Within DFT (r2SCAN), a hexagonal MgSc4C2S(11-20) slab (P-6m2) (6.7 Å thick film) is found to have a density of states within about 0.2 eV of the Fermi level of 0.406 states/eV per atom.
A Zr-on-Ca substitution in orthorhombic CaYAu2Ga4 (Amm2) (site fraction 1/4) was studied in DFT (r2SCAN), where its density of states within about 0.4 eV of the Fermi level equals 0.296 states/eV per atom.
Within DFT (LDA), an orthorhombic ScCoH3(100) slab (Cmcm) (3.4 Å thick film) is found to have a largest spin moment on one atom of 0.804 μB.
monoclinic ZrMoO5 (C2/c) was studied in r²SCAN+rVV10, where its energy of formation equals -2.72 eV per atom.
a monoclinic In2Te(001) slab (C2/m) (18.5 Å thick film) was studied in DFT (r2SCAN) (remark: doubtful: it includes the strain energy of another functional's geometry), where its surface energy equals 0.02 J/m².
Within DFT-PBEsol, orthorhombic ordered Ba0.75Ca0.25Te (Cmmm) is found to have an energy of formation of -1.73 eV per atom.
A neutral Sn self-interstitial in rhombohedral ScSnO2 (R-3m) (relative to the pure elements, supercell of 28 atoms) was studied in GAM (remark: doubtful: it includes the strain energy of another functional's geometry), where its defect formation energy equals 5.42 eV.
An Ir-on-Bi substitution (site 2 of 2) in rhombohedral barium bismuthate (site fraction 1/8) was studied in DFT-PBEsol, where its substitution energy equals 1.12 eV.
Within hybrid DFT (HSE06), hexagonal SrAl (P63/mmc) (remark: doubtful: it includes the strain energy of another functional's geometry) is found to have an energy of formation of -0.22 eV per atom.
A Sn-on-Ga substitution (site 5 of 7) in rhombohedral Ga7P3As3Sb (R3m) (site fraction 1/21) was studied in DFT (r2SCAN), where its substitution energy equals 1.65 eV.
A Pb-on-In substitution (7-fold site) in orthorhombic Au5In3 (Cmcm) (site fraction 1/12) was studied in MS1 (remark: doubtful: it includes the strain energy of another functional's geometry), where its substitution energy equals 0.39 eV.
A neutral In vacancy in InSb2O4Br (P4/mmm) (32-atom cell, from the pure elements) was studied in SevenNet-0 (machine-learned potential), where its defect formation energy equals 4.86 eV.
an orthorhombic Ta5Ru6Cu(001) slab (Immm) (6.6 Å thick film) was studied in r²SCAN+D3(BJ)+SOC, where its work function equals 4.88 eV.
an orthorhombic SrPd2Sb(100) slab (Pnma) (7.8 Å thick film) was studied in DFT-PBEsol, where its work function equals 4.33 eV.
The (001) surface of Ag2TeO3 (P21/c) (3.6 Å film) was studied in DFT (r2SCAN), where its mean distance to the nearest neighbour equals 1.983 Å, its distance between the film's outermost nuclei equals 3.473 Å and its shortest distance between two atoms equals 1.860 Å.
Within DFT (r2SCAN), the (010) surface of Sr2AlGeP (P21/m) (16.9 Å film) is found to have an electron affinity of 2.89 eV.